{"compound": "hexagonal AlZr4N3", "space_group": "P63/mmc", "method": "r²SCAN", "PDOS(EF) of aluminum 3p orbitals per eV per atom of Al": 0.14, "PDOS(EF) of zirconium 4d orbitals per eV per atom of Zr": 0.38, "PDOS(EF) of nitrogen 2p orbitals per eV per atom of N": 0.066}
{"compound": "tetragonal Ca4Mg3Ag", "space_group": "P4/mmm", "method": "r²SCAN", "PDOS(EF) of calcium 3d orbitals per eV per atom of Ca": 0.84, "PDOS(EF) of silver 4d orbitals per eV per atom of Ag": 0.026}
{"compound": "tetragonal CaPd4Si3", "space_group": "P4/mmm", "method": "r²SCAN", "PDOS(EF) of calcium 3d orbitals per eV per atom of Ca": 0.43, "PDOS(EF) of palladium 4d orbitals per eV per atom of Pd": 0.38, "PDOS(EF) of silicon 3p orbitals per eV per atom of Si": 0.56}
{"compound": "CoIr2Ga4", "space_group": "R-3m", "method": "r²SCAN", "PDOS(EF) of cobalt 3d orbitals per eV per atom of Co": 0.91, "PDOS(EF) of iridium 5d orbitals per eV per atom of Ir": 0.37, "PDOS(EF) of gallium 4s orbitals per eV per atom of Ga": 0.029, "PDOS(EF) of gallium 4p orbitals per eV per atom of Ga": 0.21}
{"compound": "orthorhombic ScPtB4", "space_group": "Pbam", "method": "r²SCAN", "PDOS(EF) of scandium 3d orbitals per eV per atom of Sc": 0.58, "PDOS(EF) of platinum 5d orbitals per eV per atom of Pt": 0.41, "PDOS(EF) of boron 2p orbitals per eV per atom of B": 0.15}
{"compound": "monoclinic ScPd3Pt", "space_group": "C2/m", "method": "r²SCAN", "PDOS(EF) of scandium 3d orbitals per eV per atom of Sc": 0.34, "PDOS(EF) of palladium 4d orbitals per eV per atom of Pd": 0.40, "PDOS(EF) of platinum 5d orbitals per eV per atom of Pt": 0.59}
{"compound": "orthorhombic La6Pd2Sn", "space_group": "Immm", "method": "r²SCAN", "PDOS(EF) of lanthanum 5d orbitals per eV per atom of La": 1.03, "PDOS(EF) of lanthanum 4f orbitals per eV per atom of La": 0.10, "PDOS(EF) of palladium 4d orbitals per eV per atom of Pd": 0.13, "PDOS(EF) of tin 5s orbitals per eV per atom of Sn": 0.027, "PDOS(EF) of tin 5p orbitals per eV per atom of Sn": 0.31}
{"compound": "inverse Heusler TiFe2Co", "method": "r²SCAN", "PDOS(EF) of titanium 3d orbitals per eV per atom of Ti": 0.38, "PDOS(EF) of iron 3d orbitals per eV per atom of Fe": 0.31, "PDOS(EF) of cobalt 3d orbitals per eV per atom of Co": 0.34}
{"compound": "rhombohedral Hf3Fe8Al", "space_group": "R3m", "method": "r²SCAN", "PDOS(EF) of hafnium 5d orbitals per eV per atom of Hf": 0.32, "PDOS(EF) of iron 3d orbitals per eV per atom of Fe": 0.33, "PDOS(EF) of aluminum 3p orbitals per eV per atom of Al": 0.27}
{"compound": "tetragonal Ta2MoCr", "space_group": "P4/mmm", "method": "r²SCAN", "PDOS(EF) of tantalum 5d orbitals per eV per atom of Ta": 0.52, "PDOS(EF) of molybdenum 4d orbitals per eV per atom of Mo": 0.82, "PDOS(EF) of chromium 3d orbitals per eV per atom of Cr": 1.09}
{"compound": "orthorhombic Mg2TiPd3", "space_group": "Cmmm", "method": "r²SCAN", "PDOS(EF) of titanium 3d orbitals per eV per atom of Ti": 1.50, "PDOS(EF) of palladium 4d orbitals per eV per atom of Pd": 0.25}
{"compound": "tetragonal CaZn2Ga2", "space_group": "I4/mmm", "method": "r²SCAN", "PDOS(EF) of calcium 3d orbitals per eV per atom of Ca": 0.36, "PDOS(EF) of zinc 3d orbitals per eV per atom of Zn": 0.011, "PDOS(EF) of gallium 4s orbitals per eV per atom of Ga": 0.059, "PDOS(EF) of gallium 4p orbitals per eV per atom of Ga": 0.37}
{"compound": "HfNbAl4", "space_group": "F-43m", "method": "r²SCAN", "PDOS(EF) of hafnium 5d orbitals per eV per atom of Hf": 0.68, "PDOS(EF) of niobium 4d orbitals per eV per atom of Nb": 0.63, "PDOS(EF) of aluminum 3p orbitals per eV per atom of Al": 0.10}
{"compound": "Y2Ir3PdGa4", "space_group": "P-4m2", "method": "r²SCAN", "PDOS(EF) of yttrium 4d orbitals per eV per atom of Y": 0.59, "PDOS(EF) of iridium 5d orbitals per eV per atom of Ir": 0.44, "PDOS(EF) of palladium 4d orbitals per eV per atom of Pd": 0.13, "PDOS(EF) of gallium 4s orbitals per eV per atom of Ga": 0.053, "PDOS(EF) of gallium 4p orbitals per eV per atom of Ga": 0.36}
{"compound": "ScInSn2", "space_group": "P4/mmm", "method": "r²SCAN", "PDOS(EF) of scandium 3d orbitals per eV per atom of Sc": 0.66, "PDOS(EF) of indium 5s orbitals per eV per atom of In": 0.10, "PDOS(EF) of indium 5p orbitals per eV per atom of In": 0.19, "PDOS(EF) of tin 5s orbitals per eV per atom of Sn": 0.072, "PDOS(EF) of tin 5p orbitals per eV per atom of Sn": 0.28}
{"compound": "orthorhombic Ti5Nb5Sn6", "space_group": "Amm2", "method": "r²SCAN", "PDOS(EF) of titanium 3d orbitals per eV per atom of Ti": 0.96, "PDOS(EF) of niobium 4d orbitals per eV per atom of Nb": 0.70, "PDOS(EF) of tin 5s orbitals per eV per atom of Sn": 0.012, "PDOS(EF) of tin 5p orbitals per eV per atom of Sn": 0.087}
{"compound": "Sc4GaAlO", "space_group": "Cmcm", "method": "r²SCAN", "PDOS(EF) of scandium 3d orbitals per eV per atom of Sc": 0.30, "PDOS(EF) of gallium 4s orbitals per eV per atom of Ga": 0.004, "PDOS(EF) of gallium 4p orbitals per eV per atom of Ga": 0.065, "PDOS(EF) of aluminum 3p orbitals per eV per atom of Al": 0.082, "PDOS(EF) of oxygen 2p orbitals per eV per atom of O": 0.009}
{"compound": "tetragonal Ni2RhSb", "space_group": "I-4m2", "method": "r²SCAN", "PDOS(EF) of nickel 3d orbitals per eV per atom of Ni": 0.84, "PDOS(EF) of rhodium 4d orbitals per eV per atom of Rh": 0.68, "PDOS(EF) of antimony 5s orbitals per eV per atom of Sb": 0.037, "PDOS(EF) of antimony 5p orbitals per eV per atom of Sb": 0.21}
{"compound": "tetragonal CrCo2Rh", "space_group": "I-4m2", "method": "r²SCAN", "PDOS(EF) of chromium 3d orbitals per eV per atom of Cr": 0.57, "PDOS(EF) of cobalt 3d orbitals per eV per atom of Co": 0.79, "PDOS(EF) of rhodium 4d orbitals per eV per atom of Rh": 0.41}
{"compound": "tetragonal Ta4MoAs4", "space_group": "I4/m", "method": "r²SCAN", "PDOS(EF) of tantalum 5d orbitals per eV per atom of Ta": 0.48, "PDOS(EF) of molybdenum 4d orbitals per eV per atom of Mo": 0.29, "PDOS(EF) of arsenic 4s orbitals per eV per atom of As": 0.006, "PDOS(EF) of arsenic 4p orbitals per eV per atom of As": 0.092}
{"compound": "tetragonal Co2MnSi", "space_group": "P4/mmm", "method": "r²SCAN", "PDOS(EF) of cobalt 3d orbitals per eV per atom of Co": 0.27, "PDOS(EF) of manganese 3d orbitals per eV per atom of Mn": 0.34, "PDOS(EF) of silicon 3p orbitals per eV per atom of Si": 0.10}
{"compound": "hexagonal ZrTiSbAs", "space_group": "P-6m2", "method": "r²SCAN", "PDOS(EF) of zirconium 4d orbitals per eV per atom of Zr": 0.47, "PDOS(EF) of titanium 3d orbitals per eV per atom of Ti": 0.84, "PDOS(EF) of antimony 5s orbitals per eV per atom of Sb": 0.005, "PDOS(EF) of antimony 5p orbitals per eV per atom of Sb": 0.042, "PDOS(EF) of arsenic 4s orbitals per eV per atom of As": 0.001, "PDOS(EF) of arsenic 4p orbitals per eV per atom of As": 0.025}
{"compound": "tetragonal Sc4FeAg3", "space_group": "P4/mmm", "method": "r²SCAN", "PDOS(EF) of scandium 3d orbitals per eV per atom of Sc": 0.85, "PDOS(EF) of iron 3d orbitals per eV per atom of Fe": 1.57, "PDOS(EF) of silver 4d orbitals per eV per atom of Ag": 0.066}
{"compound": "monoclinic Fe3NiAl4", "space_group": "P2/m", "method": "r²SCAN", "PDOS(EF) of nickel 3d orbitals per eV per atom of Ni": 0.28, "PDOS(EF) of iron 3d orbitals per eV per atom of Fe": 0.65, "PDOS(EF) of aluminum 3p orbitals per eV per atom of Al": 0.14}
{"compound": "tetragonal MnNi2Al5", "space_group": "I4/mmm", "method": "r²SCAN", "PDOS(EF) of manganese 3d orbitals per eV per atom of Mn": 0.34, "PDOS(EF) of nickel 3d orbitals per eV per atom of Ni": 0.26, "PDOS(EF) of aluminum 3p orbitals per eV per atom of Al": 0.15}
{"compound": "tetragonal Ba4Sr15Mg", "space_group": "P4/mmm", "method": "r²SCAN", "PDOS(EF) of barium 5d orbitals per eV per atom of Ba": 0.36, "PDOS(EF) of strontium 4d orbitals per eV per atom of Sr": 0.55}
{"compound": "GaBi", "space_group": "P4/nmm", "method": "r2SCAN+rVV10", "PDOS(EF) of gallium 4s orbitals per eV per atom of Ga": 0.13, "PDOS(EF) of gallium 4p orbitals per eV per atom of Ga": 0.25, "PDOS(EF) of bismuth 6s orbitals per eV per atom of Bi": 0.015, "PDOS(EF) of bismuth 6p orbitals per eV per atom of Bi": 0.53}
{"compound": "monoclinic La5In2", "space_group": "C2/c", "method": "r²SCAN", "PDOS(EF) of lanthanum 5d orbitals per eV per atom of La": 1.03, "PDOS(EF) of lanthanum 4f orbitals per eV per atom of La": 0.11, "PDOS(EF) of indium 5s orbitals per eV per atom of In": 0.028, "PDOS(EF) of indium 5p orbitals per eV per atom of In": 0.49}
{"compound": "SrLaSn", "space_group": "P63/mmc", "method": "r²SCAN", "PDOS(EF) of strontium 4d orbitals per eV per atom of Sr": 0.67, "PDOS(EF) of lanthanum 5d orbitals per eV per atom of La": 1.13, "PDOS(EF) of lanthanum 4f orbitals per eV per atom of La": 0.12, "PDOS(EF) of tin 5s orbitals per eV per atom of Sn": 0.021, "PDOS(EF) of tin 5p orbitals per eV per atom of Sn": 0.17}
{"compound": "monoclinic La2Pt6Sb", "space_group": "C2/m", "method": "r²SCAN", "PDOS(EF) of lanthanum 5d orbitals per eV per atom of La": 0.30, "PDOS(EF) of lanthanum 4f orbitals per eV per atom of La": 0.042, "PDOS(EF) of platinum 5d orbitals per eV per atom of Pt": 0.28, "PDOS(EF) of antimony 5s orbitals per eV per atom of Sb": 0.055, "PDOS(EF) of antimony 5p orbitals per eV per atom of Sb": 0.39}
{"compound": "cubic ZnMn4S8", "space_group": "F-43m", "method": "r²SCAN", "PDOS(EF) of zinc 3d orbitals per eV per atom of Zn": 0.007, "PDOS(EF) of manganese 3d orbitals per eV per atom of Mn": 0.38, "PDOS(EF) of sulfur 3p orbitals per eV per atom of S": 0.31}
{"compound": "orthorhombic Cu5AuGe", "space_group": "Cmmm", "method": "r²SCAN", "PDOS(EF) of copper 3d orbitals per eV per atom of Cu": 0.14, "PDOS(EF) of gold 5d orbitals per eV per atom of Au": 0.098, "PDOS(EF) of germanium 4s orbitals per eV per atom of Ge": 0.050, "PDOS(EF) of germanium 4p orbitals per eV per atom of Ge": 0.79}